First-principles data

| crystal | symmetry | case | method | remark | result |
|---|---|---|---|---|---|
| beta-Si3N4 | P63/m | interstitial Ir, charge -2, spin 1/2, about C3h symmetry, nucleus: Si with 4 N at 1.71 to 1.74 Å, 3.98 Å from the atom with the most spin, mean of 6 alike | DD-PBE0 on HSE06 geometries | this charge is never the stable one | net unpaired spin inside the atomic Voronoi polyhedron 0.002 electrons |
| reaction Ru(C6H6)(chd)* → Ru(C6H6)* + chd* on Ru(10-15) precovered with 5.9 NH per nm² | - | 1.69 nm² cell, chd: 1,3-cyclohexadiene | RPBE//rev-vdW-DF2 | the barrier may be far too high, as the path may not begin at the reactant's lowest pose; the layer rearranges into a higher form than its reference, and a lower one may exist; the search may have missed a lower arrangement of the layer; DFT didn't follow the whole path | apparent activation energy relative to the gas-phase reactant 2.00 eV |
| non-crystalline In-Zn oxide of metal composition In:Zn = 2:1 | - | O atom (bonded to 2 In and 1 Zn; to 2 In and 2 Zn without the defect; 2.56 Å from the defect) at an O vacancy (charge +2; the missing O was bonded to 2 In and 1 Zn; nearest metals In at 2.1 Å, Zn at 2.4 Å, In at 3.0 Å, Zn at 3.0 Å and In at 3.2 Å) | DFT (r2SCAN) | such values missed their lab check; a learned potential made the glass; includes a lasting rearrangement of the glass | ¹⁷O C_Q 5.53 MHz; η_Q 0.68 |
| zinc-blende Si0.5Ge0.5 | F-43m | cobalt interstitial, an ordered alloy, charge +1, spin 1, about Td symmetry, nucleus: Ge with 4 Si at 2.40 to 2.44 Å and 1 Co at 2.81 Å, 2.81 Å from the atom with the most spin, mean of 6 alike | DD-PBE0 on HSE06 geometries | the isotropic part lacks core polarization | isotropic ⁷³Ge hyperfine constant -4.30 MHz; ⁷³Ge anisotropic hf coupling A_aniso (A∥ = A_iso + 2A_aniso) 0.33 MHz |
| aluminum (110) (clean starting surface, added fluorine coverage 2.2 nm⁻²) | - | recoil ejection of F from the surface, PKA: outermost F with 1 F–Al bond to the surface, E_PKA = 7.01 eV, direction: outward normal, cell: 0.90 nm², temperature: 0 K, one trajectory | r²SCAN molecular dynamics | - | surface-normal KE of F (t = 6.65 fs) 5.52 eV; surface-normal KE of F (t = 14.4 fs) 3.90 eV; surface-normal KE of F (t = 21.99 fs) 2.92 eV; surface-normal KE of F (t = 32.55 fs) 2.20 eV; surface-normal KE of F (t = 44.51 fs) 1.81 eV; surface-normal KE of F (t = 55.23 fs) 1.63 eV |
| gas-phase reaction Si(CH3)4 + HI → SiI(CH3)3 + CH4 | - | - | ωB97M-V//ωB97X-D3(BJ) | - | 298 K reaction enthalpy -96.4 kJ mol⁻¹; reaction free energy ΔG at 100 °C and 1 bar -98.5 kJ mol⁻¹; reaction free energy ΔG at 200 °C and 1 bar -98.8 kJ mol⁻¹; reaction free energy ΔG at 300 °C and 1 bar -98.9 kJ mol⁻¹; reaction free energy ΔG at 400 °C and 1 bar -98.8 kJ mol⁻¹ |
| non-crystalline Ga-Zn oxide of metal composition Ga:Zn = 1:1 | - | O atom (bonded to 2 Ga and 2 Zn; to 2 Ga and 1 Zn without the defect; 3.09 Å from the defect) at interstitial H (charge -1; as a hydroxyl; nearest metals Ga at 2.5 Å, Ga at 2.6 Å, Zn at 2.6 Å, Zn at 2.9 Å and Zn at 3.4 Å) | HSE06 on r²SCAN geometries | such values missed their lab check; a learned potential made the glass; metals trap two of the electrons; includes a lasting rearrangement of the glass | ¹⁷O C_Q 1.64 MHz |
| heavily yttrium-doped InP (F-43m, 1.2×10²¹ dopant atoms/cm³ on 6.25% of the indium sites) | - | ordered doping with neutral centers, lattice parameters constrained to undoped r2SCAN+rVV10 values, excluding spin-orbit coupling | TASK on r²SCAN geometries | the same calculation in HSE06 missed its lab check | calculated doping-induced change in the separation of the host-like conduction and valence band edges 0.257 eV |
| elementary step Rh(CH2CHCH2)3* → Rh(CH2CHCH2)2(CH2CHCH)* + H* on CH2CHCH2-covered Rh(111) with 1.9 preadsorbed CH2CHCH2 per nm² | - | surface cell area 1.57 nm² | r²SCAN+rVV10//rev-vdW-DF2 | the same calculation in rev-vdW-DF2 missed its lab check on clean surfaces' barriers; the barrier may be far too high, as the path may not begin at the reactant's lowest pose; any barrier to entering the layer is left out; the slab's lower magnetic state isn't used | apparent activation energy relative to the gas-phase reactant -0.85 eV |
| HfO2 (amorphous) contacted on both sides by Ti3AlC(001) | - | O atom (bonded to 1 Ti at 2.00 Å and 2 Hf at 2.00 to 2.04 Å; 4.1 Å from the defect's centre; 2.0 Å into the amorphous HfO2 from the electrode's outer plane) at a C vacancy (2.0 Å into the electrode from the electrode's outer plane) in a stack | PBEsol ΔSCF on r²SCAN geometries | atoms' shifts narrowly missed their lab check; one small model of the interface; the stack's own moments are left out; the oxide's binding energies are probably too high | O 1s BE (vs. E_F, calibrated to one measured line) 530.95 eV |
| wurtzite AlN | - | vacancy on the nitrogen sublattice neighboring yttrium substituting for aluminum, charge -2, spin 1/2, about Cs symmetry, nucleus: N with 4 Al at 1.86 to 1.99 Å, 3.53 Å from the atom with the most spin, mean of 2 alike | DD-PBE0 on HSE06 geometries | - | isotropic part of the nitrogen-14 hyperfine tensor 33.2 MHz; dipolar hyperfine coupling T of ¹⁴N (A∥ = A_iso + 2T) 2.51 MHz; net unpaired spin inside the atomic Voronoi polyhedron 0.067 electrons |
| Re | P6_3/mmc | In dissolved | optB86b-vdW on r²SCAN geometries | the same calculation in r2SCAN missed its lab check on differences between solutes | equilibrium activation energy for diffusion by the vacancy mechanism, relative to its most stable site 4.73 eV |